Calculated properties

crystal, symmetry, system, experiment, functional, remark, result
monoclinic Y₂ScInN₄, #12, "(010)-oriented surface, d_slab = 5.0 Å", -, PBE, -, calculated smallest direct gap 0.269 eV
orthorhombic HfZr₂N₃, #71, "(001)-oriented surface, d_slab = 14.4 Å", -, PBEsol, -, surface energy 2.82 J/m²
hexagonal MoVS₂Se₂, #187, "neutral vanadium vacancy (Vac_V), 24-atom supercell", -, PBE+D3(BJ), -, density of states within about 0.4 eV of the Fermi level 0.469 states/eV per atom; net spin moment of the cell 0.000 μB; largest spin moment on one atom 0.000 μB
monoclinic Sr₂RuPbO₆, #12, -, -, PBE, doubtful, largest spin moment on one atom 1.031 μB
Ba3AlAs3, Cmce, -, -, PBE, -, calculated widest gap near the Fermi level 0.674 eV; calculated gap between filled and empty levels 0.674 eV
hexagonal Ga₂TeSe, #186, -, -, r2SCAN+D3(BJ), doubtful, electron effective mass 0.14 electron masses
trigonal Pb₃S₂Se, #164, "(112̄0)-oriented surface, d_slab = 4.2 Å", -, PBEsol, -, mean distance to the nearest neighbour 2.714 Å; distance between the film's outermost nuclei 2.079 Å; shortest distance between two atoms 2.692 Å
monoclinic HfZrO₄, #7, "(010)-oriented surface, d_slab = 15.7 Å", -, PBEsol, -, electron affinity 3.61 eV
TlCl, Fm-3m, "(001) surface, 9.8 Å film", -, PBE, -, mean distance to the nearest neighbour 3.183 Å; distance between the film's outermost nuclei 6.381 Å; shortest distance between two atoms 3.176 Å
rhombohedral In₃GaAlAs₅, #160, -, -, MACE-MPA-0 (machine-learned potential), -, formation energy -0.28 eV per atom
Cs2Cd2I5Br, I4/mmm, -, -, PBEsol, doubtful: the cell and its end members may not have kept one structure, energy of mixing from CsCdBr3 and CsCdI3 in the Pm-3m structure 5.145 meV/atom
hexagonal Ga₂SeS, #187, "neutral sulfur on the selenium site (S_Se), 32-atom supercell", -, HSE06@PBE, -, calculated widest gap near the Fermi level 1.793 eV; calculated gap between filled and empty levels 1.793 eV
anticotunnite Cs₂Se, -, "neutral interstitial hydrogen (Hᵢ), supercell size: 24 atoms, chemical potential limit: Cs-rich", -, rSCAN, doubtful: it includes the strain energy of another functional's geometry, formation energy 1.56 eV
orthorhombic PtSi, #62, "(010)-oriented surface, d_slab = 9.1 Å", PtSi (Pnma): work function 5.4 eV (300 K), PBE, -, work function 4.96 eV
wurtzite SiGe, #186, "(112̄0)-oriented surface, H-capped slab of thickness 7.9 Å", "Si0.5Ge0.5 (alloy, amorphous): optical gap 1.43 eV (film, hydrogenated a-Si,Ge:H, about 50 at.% Ge, magnetron sputtered, Tauc plot)", PBE, -, calculated band gap 1.70 eV
tetragonal CsKCl₂, #123, -, -, PW91, -, volume 38.8 Å³ per atom